Calculated properties

When the Ge–Ge complex (GeAl–GeAl) in aluminum nitride (charge +1, spin 1/2, about Cs symmetry, nucleus: Al with 4 N at 1.88 to 1.90 Å, 3.16 Å from the atom with the most spin, mean of 2 alike) is calculated with HSE (remark: this charge is never the stable one; the isotropic part lacks core polarization), the principal ²⁷Al hyperfine value (smallest in size) is 12.6 MHz, the principal ²⁷Al hyperfine value (middle in size) is 12.9 MHz and the principal ²⁷Al hyperfine value (largest in size) is 15.2 MHz.